{"compound": "Ta8Pt", "space_group": "#139", "system": "neutral V(Ta) (14-fold site), 27-atom cell", "method": "rev-vdW-DF2", "density of states within about 0.4 eV of the Fermi level [states/eV per atom]": 0.841}
{"compound": "Hf2TiRh2NiAl3", "space_group": "#38", "system": "neutral V(Al) (4-fold site), 27-atom cell, from the pure elements", "method": "mBEEF", "remark": "doubtful: it includes the strain energy of another functional's geometry", "defect formation energy [eV]": 3.15}
{"compound": "Y5CuGa4(110)", "space_group": "#123", "system": "7.4 Å film", "method": "r²SCAN", "surface energy [J/m²]": 1.11}
{"compound": "AgBC4N4", "space_group": "#215", "system": "As(C), 1 in 16", "method": "LDA", "remark": "doubtful: it includes the strain energy of another functional's geometry", "substitution energy [eV]": 2.67}